Computed values

PF3 [Pnma], element: P by the Bethe-Salpeter equation for an X-ray absorption spectrum (on r²SCAN's bands) → cross-section at the first peak of the P K edge by the Bethe-Salpeter equation 1.23 Mb